{"compound": "AlPO4·2H2O", "space_group": "P21/c", "method": "r²SCAN", "mean Al on-site force constant [N/m]": 324, "mean H on-site force constant [N/m]": 256, "mean P on-site force constant [N/m]": 1044, "mean O on-site force constant [N/m]": 451}
{"compound": "Ag4MnTe4", "space_group": "I-42m, No. 121", "method": "r²SCAN+rVV10", "mean Ag on-site force constant [N/m]": 63, "mean Mn on-site force constant [N/m]": 61, "mean Te on-site force constant [N/m]": 98}
{"compound": "TmZn2", "space_group": "Imma", "method": "r²SCAN", "mean Tm on-site force constant [N/m]": 87, "mean Zn on-site force constant [N/m]": 87}
{"compound": "Ba5Sb4", "space_group": "Cmce, No. 64", "method": "r²SCAN+rVV10", "mean Ba on-site force constant [N/m]": 52, "mean Sb on-site force constant [N/m]": 63}
{"compound": "Ba3MgRu2O9", "space_group": "P-3m1", "method": "r²SCAN", "mean Ba on-site force constant [N/m]": 120, "mean Mg on-site force constant [N/m]": 126, "mean Ru on-site force constant [N/m]": 527, "mean O on-site force constant [N/m]": 174}
{"compound": "TaMnFeGe", "space_group": "F-43m, No. 216", "method": "r²SCAN", "mean Ta on-site force constant [N/m]": 290, "mean Mn on-site force constant [N/m]": 247, "mean Fe on-site force constant [N/m]": 213, "mean Ge on-site force constant [N/m]": 180}
{"compound": "Rb4CdCl6", "space_group": "R-3c, No. 167", "method": "r²SCAN+rVV10", "mean Rb on-site force constant [N/m]": 34, "mean Cd on-site force constant [N/m]": 87, "mean Cl on-site force constant [N/m]": 45}
{"compound": "L12 Mn3Sb", "method": "r²SCAN", "mean Mn on-site force constant [N/m]": 81, "mean Sb on-site force constant [N/m]": 133}
{"compound": "Ni7PtSi8", "space_group": "P-1, No. 2", "method": "r²SCAN", "mean Ni on-site force constant [N/m]": 165, "mean Pt on-site force constant [N/m]": 241, "mean Si on-site force constant [N/m]": 171}
{"compound": "Y3InO6", "space_group": "Cmc21", "method": "r²SCAN", "mean Y on-site force constant [N/m]": 232, "mean In on-site force constant [N/m]": 298, "mean O on-site force constant [N/m]": 170}
{"compound": "La2SnO5", "space_group": "Pnma, No. 62", "method": "r²SCAN", "mean La on-site force constant [N/m]": 191, "mean Sn on-site force constant [N/m]": 376, "mean O on-site force constant [N/m]": 154}
{"compound": "CaCoTeO6", "space_group": "C2, No. 5", "method": "r²SCAN+U", "mean Ca on-site force constant [N/m]": 105, "mean Co on-site force constant [N/m]": 550, "mean Te on-site force constant [N/m]": 719, "mean O on-site force constant [N/m]": 246}
{"compound": "Sr3FeN3", "space_group": "Cmcm", "method": "r²SCAN", "mean Sr on-site force constant [N/m]": 105, "mean Fe on-site force constant [N/m]": 328, "mean N on-site force constant [N/m]": 147}
{"compound": "triclinic KGdMo2O8", "method": "r²SCAN", "mean K on-site force constant [N/m]": 47, "mean Gd on-site force constant [N/m]": 181, "mean Mo on-site force constant [N/m]": 913, "mean O on-site force constant [N/m]": 251}
{"compound": "ZnInGaS4", "space_group": "I-4, No. 82", "method": "r²SCAN", "mean Zn on-site force constant [N/m]": 106, "mean In on-site force constant [N/m]": 164, "mean Ga on-site force constant [N/m]": 188, "mean S on-site force constant [N/m]": 146}
{"compound": "Y3Al3Cr2O12", "space_group": "Ia-3d, No. 230", "method": "r²SCAN+U", "mean Y on-site force constant [N/m]": 230, "mean Al on-site force constant [N/m]": 440, "mean Cr on-site force constant [N/m]": 375, "mean O on-site force constant [N/m]": 243}